Computed values

formula & space group & case & method & remark & result \\
\hline
Zr$_3$YN$_4$ & Pm-3m, no. 221 & Hf incorporated on the Zr sublattice, on 1 of 12 sublattice sites & r2SCAN & - & unit-cell edge length a 4.649 Å; avg. dopant–NN distance (6 neighbors) 2.284 Å; change in cell volume per atom -0.227 % \\
Pt$_4$Co$_3$WMo & Cm, no. 8 & - & PBEsol & - & W$_2$Co$_3$Pt$_4$–Mo$_2$Co$_3$Pt$_4$ mixing energy (C2/m endmembers as reference) -0.227 meV atom⁻¹; isotropic Poisson ratio (VRH) 0.295; polycrystalline longitudinal sound velocity 5.227 km s⁻¹; transverse sound velocity v$_t$ of the polycrystalline aggregate 2.820 km s⁻¹; Θ$_D$ (elastic) 393.8 K \\
YZrGe & - & (100) film, about 8 Å thick (on the ordered crystal's own axes), with Tb for the outermost Y & PBEsol & - & electron work function 3.38 eV \\
TaNiO$_4$ & I4$_1$md, no. 109 & (110)-oriented surface, film thickness 9.3 Å & PBEsol+U & - & maximum spin magnetic moment on a single atom 1.118 Bohr magnetons \\
filled skutterudite Fe$_4$CaSb$_{12}$ & - & Ge incorporated on the Sb sublattice, on 1 of 24 sublattice sites & PBEsol & - & electronic DOS in a window of about ±0.4 eV centered on the Fermi energy 0.710 states/eV per atom; spin polarization ratio near the Fermi energy -46.82 %; total magnetization of the cell 4.789 Bohr magnetons; maximum spin magnetic moment on a single atom 0.707 Bohr magnetons \\
InAg$_3$Mg$_2$ & Cmmm, no. 65 & (010)-oriented surface, film thickness 6.9 Å & HSE06 & doubtful: it includes the strain energy of another functional's geometry & γ$_{surf}$ 0.69 J m⁻² \\
Sn$_4$Mn$_4$Y$_2$La & Immm, no. 71 & - & HSE06 & doubtful: it includes the strain energy of another functional's geometry & La$_3$Mn$_4$Sn$_4$–Y$_3$Mn$_4$Sn$_4$ mixing energy (Immm endmembers as reference) -14.67 meV atom⁻¹ \\
Cu$_2$CaSi & P6$_3$/mmc, no. 194 & (10-10)-oriented surface, film thickness 10.5 Å & HSE06 & - & electron work function 3.42 eV \\
CdNaSb & P4/nmm, no. 129 & neutral Cd vacancy, 24-atom cell, μ$_i$ = μ$_i$(pure element) & HSE06 & doubtful: it includes the strain energy of another functional's geometry & formation energy 1.38 eV \\
ScBi2S4Br & C2/m & Te substituting for Br, 1 in 6 & PBEsol & doubtful: it relaxed to a cell whose proportions differ from the given one's by over 8% & total magnetization of the cell 1 Bohr magnetons; maximum spin magnetic moment on a single atom 0.524 Bohr magnetons \\
SnGa$_3$Pt$_4$Ba$_2$ & P-4m2, no. 115 & neutral Sn antisite on the Pt site (site 2 of 3), 30-atom simulation cell & PBEsol & - & electronic DOS in a window of about ±0.4 eV centered on the Fermi energy 0.493 states/eV per atom \\
Ta3V3Rh2 & R32 & (10-10) surface, 10.0 Å film & r2SCAN & - & γ$_{surf}$ 3.01 J m⁻² \\
La3Y2ScTe6 & P-1 & S substituting for Te (next to 3 La, 1 Sc and 2 Y), 1 in 18 & PBEsol & - & electronic DOS in a window of about ±0.4 eV centered on the Fermi energy 0.638 states/eV per atom \\
ordered Hf$_{0.5}$Ti$_{0.5}$WO$_4$ & Imm2, no. 44 & neutral Hf antisite on the W site (site 1 of 2), 36-atom simulation cell & PBEsol+U & - & electronic DOS in a window of about ±0.4 eV centered on the Fermi energy 0.312 states/eV per atom \\
Al$_3$IrLa & I4mm, no. 107 & - & OFR2 & - & electronic DOS in a window of about ±0.4 eV centered on the Fermi energy 0.590 states/eV per atom \\
W2Mo3S9Se & - & neutral S vacancy (site 8 of 9) in a sheet, 30-atom cell, from the pure elements & optB86b-vdW & doubtful: it includes the strain energy of another functional's geometry & formation energy 3.02 eV \\